DFT results

O-site N dopant in amorphous InGaZnO (In/Ga/Zn = 3/1/1), O site originally coordinated by two Zn at 2.00 and 2.06 Å and two In at 2.12 and 2.21 Å by HSE06 (relaxed in HSE06) (remark: a learned potential made the glass; not checked against measurements, and a related check on crystals missed; one site in one model) -> trap depth Ec − Et (+/0) 0.45 eV, trap depth Ec − Et (0/-) 0.73 eV, trap level Et − Ev (+/-) 1.60 eV, trap level Et − Ev (+/0) 1.74 eV, trap level Et − Ev (0/-) 1.47 eV
buckled-dimer p(2×2) phase of the clean (100) face of germanium, reaction PH3 → PH2* + H*, simulation cell cross-section 1.28 nm² by r²SCAN+rVV10 -> final-state (FS) bond length of the new P–Ge bond 2.35 Å, final-state (FS) bond length of the new H–Ge bond 1.54 Å
a free-standing (101) film of 2 cation layers cut from tetragonal (P42/nmc) HfO2, indexed on a 3.6 × 3.6 × 5.2 Å cell, in-plane lattice relaxed, with areas as cut, bare by r²SCAN+rVV10 (remark: not checked against measurements; the film left that phase as it relaxed, and what it became depends on the search) -> slab energy in excess of the bulk crystal divided by the total area of both surfaces 1.075 J/m², excess energy over the monoclinic bulk crystal (space group P21/c) 877.9 meV per cation, magnitude of the vacuum-level step across the film 0.00 eV
single Mo adatom on Ta(110) with Cr in a quarter of its top layer by transition-state theory on r²SCAN+rVV10 with PBEsol's prefactor (remark: not checked against measurements; the added element's arrangement is assumed; the prefactor is assumed, and may be tenfold off) -> adatom-surface atom exchange rate per path at 25 °C 7.7e-08 s⁻¹, adatom-surface atom exchange rate per path at 100 °C 0.00064 s⁻¹, adatom-surface atom exchange rate per path at 250 °C 19 s⁻¹, adatom-surface atom exchange rate per path at 400 °C 5500 s⁻¹
dissociation of [Co(C3H3O4)(H2O)5]⁺ into [Co(C3H2O4)(H2O)4], H2O and H⁺ in water, ligand, in any protonation state: malonate by r²SCAN-D4/SMD//B3LYP-D4 with 12 explicit outer waters (remark: the same calculation in ωB97M-V/SMD missed its lab check; the method's mean absolute error on like measurements is 2.6 log units) -> pKa (25 °C) -1.2
diamond cubic Si in Fd-3m, substitutional Re (Re_Si), charge state -1, free-carrier scattering neglected, defect concentration 1 × 10²⁰ cm⁻³ by PBEsol (partly with r²SCAN force constants) + T-matrix and Boltzmann transport (remark: the same calculation in r2SCAN missed its lab check on dopants that give free carriers; from a small supercell, whose images affect the defect strongly) -> suppression of the phonon thermal conductivity at 300 K 63 %, 1/κ_defective − 1/κ_pristine at 300 K 13 m K/kW
the aqueous cleavage of the In-O bond of In(OH)2(H2O)-OIn(OH)2(H2O) (a cluster model of In2O3) by HF2⁻, 3 further explicit waters, etchant at 1 mol/L, a path on which the metal first binds the new group by LC-ωPBE-D3(BJ)/SMD//B3LYP-D4 (remark: this method missed its lab check; includes the metal's uptake of water; the metal may hold too few waters; forms with a further bridge, which can be much lower, were left out) -> Gibbs free energy of association of the separated reactants into the reactant complex at 25 °C -22.0 kJ/mol, Gibbs free energy change at 25 °C from the separated reactants to transition state 1 (In-F bond-forming step) -14.7 kJ/mol, ΔG(INT1) at 25 °C relative to separated reactants (scissile bond intact, incoming non-water ligand coordinated to the metal) -55.9 kJ/mol, Gibbs free energy of TS2 (In–F bond formation) relative to the separated reactants at 25 °C -37.7 kJ/mol, free energy of intermediate 2, with the bond unbroken and a new non-aqua ligand on the metal centre, relative to the isolated reactants at 25 °C -73.6 kJ/mol, free energy of the third transition state (In-O bond breaking) with respect to the isolated reactants at 25 °C -43.9 kJ/mol
gas-phase ligand-exchange reaction SnCl4 + SiH3N(CH3)2 → Sn(N(CH3)2)Cl3 + SiH3Cl by PW6B95-D3(BJ)//ωB97X-D3(BJ) (remark: not checked against measurements) -> reaction enthalpy ΔHr (298 K) 23.0 kJ/mol
gas-phase dissociative electron attachment e⁻ + (SiMe2OMe)2O → CH3Si(O)(CH3)OSi(CH3)2OCH3⁻ + CH3, parent molecule: 1,3-dimethoxytetramethyldisiloxane by PBE0-D3(BJ)//ωB97X-D3(BJ) (remark: not checked against measurements) -> thermodynamic threshold energy at 0 K 0.63 eV
asymmetric Σ3 [1-10] tilt grain boundary with (44-5)/(-2-27) boundary planes in fcc Rh by r2SCAN (remark: this method missed its lab check) -> grain-boundary energy γGB 1.262 J/m², area-normalised excess volume 0.32 Å
ionizing electron collision that splits a free SnH molecule to give H + Sn⁺ + 2e by ωB97M-V//ωB97X-D3(BJ) (remark: not checked against measurements) -> thermodynamic threshold energy at 0 K 9.59 eV
gaseous PtH, name: platinum monohydride by PBE0-D3(BJ)//ωB97X-D3(BJ) (remark: not checked against measurements; includes a large, rough spin-orbit shift) -> vertical electron affinity (VEA) 1.29 eV, EA_adiab 1.30 eV, anion vertical electron detachment energy (VEDE) 1.29 eV